Calculated properties

Crystal  Space group  Method  K_0 [GPa]
Ni₇RuO₁₆  No. 164  r2SCAN+U+rVV10  83
Ca4Ga2N  I41/amd  r2SCAN  49